Computed values

In6As5Sb(010) slab (Cm, No. 8), t_film = 6.5 Å by PBEsol -> electron affinity 4.57 eV
Al2PAs(11-20) slab (P3m1, No. 156), t_film = 9.9 Å by HSEsol -> electron affinity 3.74 eV